Simulation summary

HSE06 gives C10H20N2O3 in P1, triclinic a calculated lowest direct bandgap of 6.56 eV and a calculated fundamental gap including spin–orbit effects of 6.53 eV. HSE06 gives Ag2GeF6 in P21/c a calculated lowest direct bandgap of 4.28 eV, a calculated fundamental gap including spin–orbit effects of 4.11 eV and a calculated minimum direct band gap with spin-orbit coupling of 4.16 eV. r²SCAN+rVV10 predicts that C8H8N2S in P-1, triclinic has a calculated lowest direct bandgap of 2.34 eV. HSE06 predicts that Cs3Nd2TbTe6 in C2/m, monoclinic (remark: 4f levels left out) has a calculated lowest direct bandgap of 2.44 eV, a calculated fundamental gap including spin–orbit effects of 1.59 eV and a calculated minimum direct band gap with spin-orbit coupling of 2.32 eV.